{"compound": "iron bismuth oxide FeBi₂O₆", "space_group": "P4₂/mnm, No. 136", "system": "silicon-on-bismuth substitution, 1 in 8", "method": "GAM", "remark": "doubtful: it includes the strain energy of another functional's geometry", "substitution energy [eV]": -2.64}